Computed values

Ra2Ge (Fm-3m) by r2SCAN → heat of formation -0.45 eV atom⁻¹
orthorhombic MnScTiO5 (Pnma, No. 62) by r2SCAN+U → atomic volume 12.2 Å³ per atom